First-principles data

r²SCAN+rVV10 gives a 6-atom Ag cluster on bare β-Si3N4(0001) (unreacted with the surface) (remark: this method missed its lab check; the surface is metastable, as it has a lower form; the flat form isn't level) an energy of the heaped or upright form less the flat-lying form of 0.14 eV. transition-state theory on r²SCAN+rVV10 predicts that the reaction [C4H9S]* + Ru(dmbd)(CO)3 → [C4H9S]Ru(dmbd)(CO)2* + CO (Ru(dmbd)(CO)3 = tricarbonyl(2,3-dimethylbutadiene)ruthenium) at a full inhibitor layer of butanethiol (bound by BuSH → C4H9S* + ½ H2; 5.6 per nm²) on bare TiN(100) (1.78 nm² cell, gas at 10 Pa) (remark: not checked against measurements; from a constrained structure, not a true saddle; the reference layer relaxed to a lower form; with estimated vibrations) has a log10 of the fraction of impinging molecules that react at 250 °C of -52.7.